First-principles data

According to r2SCAN+rVV10, the reaction SiH3CH3(g) → SiH2CH3* + H* (dissociative adsorption) at two neighbouring atoms of a step's edge (bare C and bare C) on otherwise H-terminated 4H-SiC(0001) with bilayer steps (2.62 nm² surface cell) (remark: not checked against measurements) has a precursor-state adsorption energy before reaction (negative = bound) of -0.27 eV and a product energy referenced to the separated reactants of -3.77 eV.
At the ωB97M-V//r2SCAN+rVV10 with a CCSD(T) cluster correction level, the etch step (*N)2(*NH)Si(NH2) + HCl(g) → (*N)2(*NH)SiCl + NH3(g) (HCl replacing NH2) on β-Si3N4(0001) with 6.0 NH2 and 6.0 NH per nm² (1.50 nm² cell) (remark: not checked against measurements; a proton is already shared or passed in the adsorbed state) shows an adsorption energy of the unreacted molecule (negative = exothermic) of -0.92 eV.
According to ωB97M-V//r2SCAN+rVV10 with a CCSD(T) cluster correction, the reaction SiH2Cl2(g) + H* → SiH2Cl* + HCl(g) (exchange with a surface group; the molecule's Si atom gives one of its own H atoms to the leaving group, and takes the surface's) at a surface Sn atom next to Ge on H-covered Ge(001)-2×1 (2.56 nm² cell) (remark: not checked against measurements) has a precursor-state adsorption energy before reaction (negative = bound) of -0.34 eV, a reaction energy after desorption of the gaseous product, relative to the separated reactants of 0.46 eV, a product-complex energy relative to the separated reactants (products adsorbed, not yet desorbed) of 0.19 eV and an E_des of the gaseous product of 0.27 eV.
At the RPBE//r2SCAN+rVV10 level, the ligand transfer F* + In(CH3)3 → CH3* + InF(CH3)2, which hands CH3 to a top Si atom (originally bonded to 3 O and 1 F) on amorphous SiO2 with 4.1 F per nm² (1.45 nm² cell) (remark: not checked against measurements; one patch of a glass that a learned potential made; the surface is metastable, as it has a lower form) shows an adsorption energy of the unreacted molecule (negative = exothermic) of 0.31 eV, a ΔE_r from isolated reactants to desorbed products of 0.01 eV, a final-state energy before desorption, relative to the separated reactants of 0.32 eV and a desorption energy (E_des) of the gas-phase product of -0.30 eV.
At the HSE06-D3(BJ)//r2SCAN+rVV10 with a ωB97M-V cluster correction level, the etch step (*Ge)SiH2(OH) + H2O(g) → *GeH + SiH2(OH)2(g) (H2O breaking the last Si-Ge back bond) on H/Ge(111) at a coverage of one H on every top-layer Ge atom (1.25 nm² surface cell) (remark: not checked against measurements) shows an adsorption energy of the pre-reaction complex (negative if exothermic) of -0.35 eV, a relative energy of the separated products (separated reactants = 0) of -0.64 eV, an adsorbed product complex energy with respect to the isolated reactants of -0.92 eV and a desorption energy of the gas-phase product of 0.28 eV.
According to rev-vdW-DF2//r2SCAN+rVV10, the reaction O-H* + In(NMe2)3 → O-In(NMe2)2* + HNMe2 (first ligand exchange) on α-Al2O3(0001) bearing 15.3 bridging OH per nm² (hydroxylated) (1.37 nm² supercell) (remark: not checked against measurements) has an energy of adsorption of the unreacted species (exothermic taken as negative) of -2.25 eV, a ΔE from infinitely separated reactants to infinitely separated products of -1.49 eV, a reaction energy ΔE at the best site sampled, with reactants and products at infinite separation of -1.61 eV, a reaction energy ΔE from non-interacting reactants to adsorbed products, desorption not included of -2.40 eV and a desorption energy E_des of the gaseous product of 0.91 eV.
At the HSE06-D3(BJ)//r2SCAN+rVV10 level, the reaction O-Sn(OMe)3* + H2O → O-Sn(OH)(OMe)2* + MeOH (co-reactant's ligand exchange; following O-H* + Sn(OMe)4 → O-Sn(OMe)3* + MeOH; the grafted Sn is bonded to one O and one OH of the surface) on hydroxylated rutile SnO2(110), with 4.7 terminal OH and 4.7 bridging OH per nm² (1.29 nm² supercell) (remark: not checked against measurements; sensitive to the slab's thickness; the starting surface has a lower form) shows an energy of adsorption of the unreacted species (exothermic taken as negative) of -0.76 eV, a ΔE from infinitely separated reactants to infinitely separated products of 0.04 eV, a reaction energy ΔE at the best site sampled, with reactants and products at infinite separation of -0.15 eV, a reaction energy ΔE from non-interacting reactants to adsorbed products, desorption not included of -0.47 eV and a desorption energy E_des of the gaseous product of 0.51 eV.
At the RPBE//r2SCAN+rVV10 level, the ligand transfer F* + CH3COCl → Cl* + CH3COF, which hands Cl to a top Li atom (originally bonded to 5 F) on (100) surface of LiF (1.18 nm² surface cell) (remark: not checked against measurements) shows an adsorption energy of the unreacted molecule (negative = exothermic) of 0.23 eV, a ΔE_r from isolated reactants to desorbed products of 0.33 eV, a final-state energy before desorption, relative to the separated reactants of 0.34 eV and a desorption energy (E_des) of the gas-phase product of -0.01 eV.
At the rev-vdW-DF2//r2SCAN+rVV10 level, the reaction Al(CH3)3(g) → Al(CH3)2* + CH3* (dissociative adsorption; Al(CH3)2 goes to the N rest atom and CH3 to the Al adatom) at an adatom and the nearest rest atom (bare Al and bare N) on clean (2×2)-reconstructed AlN(000-1) with aluminum adatoms (1.00 nm² surface cell) (remark: not checked against measurements) shows a precursor-state adsorption energy before reaction (negative = bound) of -3.13 eV.
According to HSE06-D3(BJ)//r2SCAN+rVV10, the ligand transfer F* + MoO2Cl2 → Cl* + MoO2FCl, which hands Cl to a top La atom (originally bonded to 9 F) on LaF3(0001) (1.33 nm² cell) (remark: not checked against measurements) has an adsorption energy of the unreacted molecule (negative = exothermic) of -1.46 eV.
According to ωB97M-V//r2SCAN+rVV10, the reaction OH* + EtOH → OEt* + H2O (surface group's replacement) on hydroxylated bixbyite In2O3(111), OH_br density = 3.4 nm⁻² (br = bridging) (1.78 nm² surface cell) (remark: not checked against measurements) has a precursor-state adsorption energy before reaction (negative = bound) of -1.24 eV, a reaction energy after desorption of the gaseous product, relative to the separated reactants of -0.15 eV, a product-complex energy relative to the separated reactants (products adsorbed, not yet desorbed) of -0.91 eV and an E_des of the gaseous product of 0.76 eV.
According to HSE06-D3(BJ)//r2SCAN+rVV10, the reaction As(CH3)3(g) → As(CH3)2* + CH3* (dissociative adsorption; As(CH3)2 goes to the P atom and CH3 to the Ga atom) at two bonded surface atoms (bare Ga and bare P) on clean (110) GaP (1.25 nm² supercell) (remark: not checked against measurements) has an energy of adsorption of the unreacted species (exothermic taken as negative) of -1.49 eV and a final-state energy referenced to the separated reactants of -1.51 eV.
According to HSE06-D3(BJ)//r2SCAN+rVV10 with a CCSD(T) cluster correction, the etch step (*Si)SiCl3 + Br(g) → *Si• + SiBrCl3(g) (Br• breaking the last Si-Si back bond; once the site has reacted with 2 Cl2) on Si(100) 2×1 with both atoms of every dimer bearing one Cl (1.18 nm² surface cell) (remark: not checked against measurements; includes the strain of a crowded layer; without the halogen atom's spin-orbit coupling) has an adsorption energy of the unreacted molecule (negative = exothermic) of -0.20 eV.
According to rev-vdW-DF2//r2SCAN+rVV10, the reaction RuO4 → RuO3* + O* (dissociative adsorption) on clean (0001) surface of Ru (1.01 nm² surface cell) (remark: not checked against measurements) has a precursor-state adsorption energy before reaction (negative = bound) of -4.09 eV.
At the rev-vdW-DF2//r2SCAN+rVV10 level, the etch step COF2(g) → COF (on 1 O and 1 Zr) + F (on 2 Zr), with the surface's Zr-O and Zr-O formed, and Zr-O parted (COF2 breaking its C-F bond) on bare monoclinic ZrO2(001) (1.07 nm² cell) (remark: not checked against measurements; the surface is metastable, as it has a lower form) shows an adsorption energy of the unreacted molecule (negative = exothermic) of -0.49 eV and an energy of reaction, separated reactants to product of -3.28 eV.
According to rev-vdW-DF2//r2SCAN+rVV10, the etch step *ZnF + HF(g) → *ZnF-F + H (on 1 O), where F is shared with Zn and Zn (HF splitting its H-F bond) on wurtzite-phase ZnO(0001) after fluorination, with 5.6 bridging F per nm² (initial-state d(Zn–O) = 1.93, 1.93, 1.94 Å, d(Zn–F) = 2.07 Å, 1.08 nm² surface cell) (remark: not checked against measurements; the polar slab has an unscreened field) has an adsorption energy of the pre-reaction complex (negative if exothermic) of -0.90 eV and a relative energy of the product (separated reactants = 0) of -0.14 eV.
At the rev-vdW-DF2//r2SCAN+rVV10 level, the reaction NH3 → NH2* + H* (dissociative adsorption) on bare Ni(111) (0.83 nm² cell) (remark: not checked against measurements) shows a precursor-state adsorption energy before reaction (negative = bound) of -0.96 eV and a product energy referenced to the separated reactants of -0.86 eV.
At the rev-vdW-DF2//r2SCAN+rVV10 level, the ligand transfer O* + Hacac → O-H* + acac*, which hands acac to a top Ni atom (originally bonded to 5 O) on clean NiO(100) (1.38 nm² surface cell) (remark: not checked against measurements) shows an adsorption energy of the unreacted molecule (negative = exothermic) of -1.02 eV and an energy of reaction, separated reactants to product of -0.95 eV.
According to r2SCAN+rVV10, the etch step *Zr + *NH2 + HCl(g) → *Zr-Cl + NH3(g) (HCl turning NH2 into NH3; once the site has reacted with 2 HCl) on bare ZrN(100) (1.36 nm² cell) (remark: not checked against measurements) has an adsorption energy of the unreacted molecule (negative = exothermic) of -0.88 eV, a ΔE_r from isolated reactants to desorbed products of -0.88 eV and a final-state energy before desorption, relative to the separated reactants of -2.42 eV.
According to ωB97M-V//r2SCAN+rVV10, the reaction GaCl3(g) → GaCl2* + Cl* (dissociative adsorption; GaCl2 goes to the Sb atom and Cl to the In atom) at two bonded surface atoms (bare In and bare Sb) on clean InSb (110) facet (1.80 nm² surface cell) (remark: not checked against measurements) has a precursor-state adsorption energy before reaction (negative = bound) of -2.06 eV and a product energy referenced to the separated reactants of -1.69 eV.
According to HSE06-D3(BJ)//r2SCAN+rVV10 with a CCSD(T) cluster correction, the etch step (*C)2(*CH)CH + HCl(g) → (*C)2CHCl + *CH2 (HCl breaking the C-C dimer bond) on diamond(100)-(2×1) with 1 H per dimer carbon (2 per dimer) (1.01 nm² surface cell) (remark: not checked against measurements) has an adsorption energy of the pre-reaction complex (negative if exothermic) of -0.16 eV and a relative energy of the product (separated reactants = 0) of 1.51 eV.
At the ωB97M-V//r2SCAN+rVV10 level, the etch step PF3(g) → F (on 1 In) + PF2 (on 1 P) (PF3 breaking its P-F bond) on clean InP(110) (1.47 nm² surface cell) (remark: not checked against measurements) shows an adsorption energy of the unreacted molecule (negative = exothermic) of -0.41 eV and an energy of reaction, separated reactants to product of -0.09 eV.
At the r2SCAN+rVV10 level, the reaction SiH4 → SiH3* + H* (dissociative adsorption) on bare Au(111) (1.16 nm² cell) (remark: not checked against measurements) shows a precursor-state adsorption energy before reaction (negative = bound) of -0.33 eV, a product energy referenced to the separated reactants of -0.37 eV and an E_rxn at the most stable site found (product vs. separated reactants) of -0.45 eV.
At the r2SCAN+rVV10 level, the reaction PH3(g) → PH2* + H* (dissociative adsorption; PH2 goes to the Ga atom and H to the As atom) at two top atoms that face each other across a trough (bare Ga and bare As) on clean GaAs (110) facet (1.35 nm² surface cell) (remark: not checked against measurements) shows a precursor-state adsorption energy before reaction (negative = bound) of -0.82 eV and a product energy referenced to the separated reactants of -0.28 eV.